We ran PBEsol on a (001) slab of orthorhombic KNaTe [Pnma, #62] (t_film = 18.8 Å) and found that its EA is 1.79 eV.
We ran PBEsol+D3 on a (100) slab of orthorhombic Cd5S4Se [Imm2, #44] (t_film = 6.2 Å) and found that its EA is 4.17 eV.
We ran PBE on a thin (001)-oriented layer of calcium oxide (CaO) (~14 Å thick, outermost Ca replaced by Mg) and found that its EA is 2.72 eV.
When a two-dimensional crystal of litharge (lead(II) oxide) (number of layers: 1) is calculated with LDA, the EA is 2.33 eV.
When a (110) slab of chalcopyrite copper indium diselenide [I-42d, #122] (t_film = 8.2 Å) is calculated with HSE06, the EA is 4.11 eV. In experiments on CuInSe2 (I-42d), the electron affinity is 4.6 eV.
We ran PBEsol on the (11-20) surface of Ga3In2Sb5 [R3m] (8.9 Å film) and found that its EA is 3.98 eV.
We ran PBEsol on a (11-20) slab of trigonal Rb4PtPdC4 [P-3m1, #164] (t_film = 5.3 Å) and found that its EA is 0.59 eV.
We ran PBEsol on a thin (110)-oriented layer of boron arsenide (BAs) (~14 Å thick, outermost As replaced by P) and found that its EA is 5.01 eV.
When a (110) slab of alpha-ytterbium dihydride (t_film = 5.9 Å) is calculated with HSE06 (remark: 4f levels left out), the EA is 1.38 eV.
When a (10-10) slab of lonsdaleite (carbon) [P63/mmc, #194] (film thickness: 4.3 Å, termination: H) is calculated with PBEsol, the EA is 1.01 eV.
When a (001) slab of tetragonal bismuth arsenate (BiAsO4) [I41/a, #88] (t_film = 8.7 Å) is calculated with PBE+D3, the EA is 4.27 eV.
We ran PBEsol on a (111) slab of cubic cesium hexabromoselenate (Cs2SeBr6) [Fm-3m, #225] (t_film = 6.2 Å) and found that its EA is 4.07 eV.
When a (010) slab of orthorhombic TiGeO4 [Cmmm, #65] (t_film = 12.9 Å) is calculated with PBE0, the EA is 5.67 eV.
We ran PBEsol on a (001) slab of rutile germanium dioxide [P42/mnm, #136] (t_film = 7.2 Å) and found that its EA is 6.41 eV.
We ran PBE on a (11-20) slab of trigonal CdZnSe2 [P3m1, #156] (t_film = 6.3 Å) and found that its EA is 3.98 eV.
We ran optB88-vdW on a two-dimensional crystal of monoclinic palladium selenite (PdSeO3) [P21/m, #11] (thickness of 2 layers) and found that its EA is 4.36 eV.